Simulation summary

DFT-PBEsol predicts that K2CdTiO4 (space group No. 82) ([001], [110] shear strain component = +3.38%) (remark: doubtful) has a hole mass (harmonic mean over directions) of 5.204 m_e. hybrid DFT (HSE06) gives Cu4Zn2SiGeS8 (space group C2) a calculated smallest direct gap of 2.335 eV. DFT (r2SCAN) predicts that MnFeCo4Ga2 (space group No. 166) (R-3m configuration, 50% heteroatomic pairs) has a density of states within about 0.4 eV of the Fermi level of 0.593 states/eV per atom, a spin polarisation near the Fermi level of -15.96 %, a largest spin moment on one atom of 3.321 μB and an energy relative to the R-3m order with 100% unlike pairs of 36.00 meV/atom. AM05 gives Y4AuZn (space group No. 123) (-1.2% (001) biaxial strain) a density of states within about 0.2 eV of the Fermi level of 1.396 states/eV per atom. PBEsol0 predicts that RbLiGeF6 (space group No. 149) (+3% (11-20) biaxial strain) has an onset of strong absorption (10 per μm) of 9.972 eV, a reflectance at 589 nm of 2.009 %, a refractive index at 589 nm of 1.330, an extinction coefficient at 589 nm of 0.000, a refractive index at 193 nm of 1.376 and an extinction coefficient at 193 nm of 0.000. DFT-PBEsol gives MnNi5Al (space group P4/mmm) (remark: not the ground state) an energy of formation of -0.05 eV per atom. PBEsol+DMFT predicts that V2RhS4Se2 (space group No. 156) has a largest lasting moment of a d shell in the paramagnet of 0.516 μB, a largest instantaneous moment of a d shell of 1.831 μB and a mass enhancement of the quasiparticles of 1.443. GW (G₀W₀@r²SCAN) gives BeCu2GeS4 (space group No. 82) (-1% (001) biaxial strain) a calculated band gap of 2.12 eV.